* Al6AsP5 (#8): HSE06@PBE computed lowest direct bandgap 2.447 eV
* Lu6IrTeSe (P-62c): MGGAC D(E) averaged from about 0.4 eV below to about 0.4 eV above EF 0.774 states/eV per atom
* In2Ge (#225): PET-MAD-S 1.6 (machine-learned potential) atomic volume 26.5 Å3/atom
* Ag2CuIn2 (#12), (010) biaxial strain, ε = +1.5%: r²SCAN atomic volume 19.0 Å3/atom